DFT results

Within LAK ΔSCF on r2SCAN geometries, a Ti atom (bonded to 1 H at 1.97 Å, 1 C at 2.16 Å, 1 O at 2.29 Å and 3 Al at 2.64 to 3.20 Å; bonded to the added H; in the electrode's outer plane) at interstitial H (0.9 Å outside the electrode's outer plane) in a stack of a-HfO2 between two Ti3AlC(001) contacts (remark: atoms' shifts narrowly missed their lab check; one small model of the interface; the stack's own moments are left out) is found to have a core-level Ti 2p binding-energy shift (relative to the same atom without the defect) of 0.16 eV.
A Ti atom (bonded to 5 N at 2.05 to 2.16 Å and 1 O at 2.18 Å; bonded to the added O; 2.4 Å into the electrode from the electrode's outer plane that the polarization points towards) at O on N's site (1.2 Å into the electrode from the electrode's outer plane that the polarization points towards) in a stack of TiN(111)–Hf0.5Zr0.5O2–TiN(111) sandwich structure with Hf0.5Zr0.5O2 in the orthorhombic phase was studied in r2SCAN ΔSCF (remark: atoms' shifts narrowly missed their lab check; one small model of the interface; the stack's own moments are left out), where its core-level Ti 2p binding-energy shift (relative to the same atom without the defect) equals 0.04 eV.